First-principles data

InGaAlP3 [Cm], (010) surface, 7.9 Å film | DFT-LDA (remark: doubtful: it includes the strain energy of another functional's geometry) | E_surf 0.9 J/m^2
In2CS [R3m], (11-20) surface, 7.7 Å film | DFT (PBE) | E_surf 0.7 J/m^2